Simulation summary

Au5Si (P-62m) by LDA -> near-Fermi-level density of states (DOS, window half-width ≈ 0.2 eV) 0.343 states/eV per atom
Ni4AgIn (Cmmm, no. 65) by HSE06 -> atomic volume 13.1 Å³ per atom
Al5PBi2Sb2 (R3m) by r2SCAN (remark: without LO-TO splitting) -> highest optical phonon frequency at Γ 418 cm-1
ordered Zn0.25Cd0.75Te (Amm2, no. 38) by DD-RSH-CAM -> computed direct band gap 1.830 eV
Sr3PbS4 (Pmmm, no. 47) by rev-vdW-DF2 -> atomic volume 27.0 Å³ per atom
Hf2ZnN (P63/mmc) by SOGGA -> lowest q = 0 optical phonon frequency ν_opt (minus sign if imaginary) 48.85 cm-1
NaCuC2 (P4/mmm, no. 123), +1% isotropic strain within the (110) plane by PBEsol (remark: doubtful) -> static εr 6.9
Nb2Ga3Pd3 (C222, no. 21) by PBEsol -> near-Fermi-level density of states (DOS, window half-width ≈ 0.4 eV) 0.748 states/eV per atom, frequency of the highest optical mode at Γ in the computed cell 234.4 cm-1
WRuIr2 (P4/mmm, no. 123), constrained to the WRuNi2 lattice by MS-B86bl -> near-Fermi-level density of states (DOS, window half-width ≈ 0.2 eV) 0.418 states/eV per atom, average band velocity magnitude at EF 6.299 10⁵ m/s
ScNbGa (P4/nmm, no. 129) by PBEsol (remark: without LO-TO splitting) -> highest optical phonon frequency at Γ 265 cm-1
Ni2GeS4 (I-42m, no. 121) by PBEsol -> near-Fermi-level density of states (DOS, window half-width ≈ 0.2 eV) 0.717 states/eV per atom
BaMgAg (I4/mmm, no. 139) by WC -> formation energy -0.23 eV atom⁻¹
SiO2 (Ibam), at 6 GPa by r2SCAN+D3(BJ) -> lowest q = 0 optical phonon frequency ν_opt (minus sign if imaginary) 250.3 cm-1
Ti3In (I4/mmm, no. 139), ε_[001] = +1%, uniaxial by MACE-MPA-0 (machine-learned potential) -> strain energy Es 0.525 meV/atom, uniaxial normal stress (compression negative) 0.948 GPa
ordered WS1.5Te0.5 (P3m1, no. 156), +2% [11-20] uniaxial strain, lateral dimensions fixed by r2SCAN+D3(BJ) -> lowest q = 0 optical phonon frequency ν_opt (minus sign if imaginary) 23.55 cm-1
GaAl2BN4 (I-42m, no. 121), P = 6 GPa by LC-ωPBE -> computed direct band gap 9.526 eV